First-principles data

crystal; symmetry; case; functional; remark; highest Γ-point phonon frequency [1/cm]
Ga2AlNP2; I-4m2; +3% uniaxial strain along [001]; DFT-r2SCAN; without LO-TO splitting; 530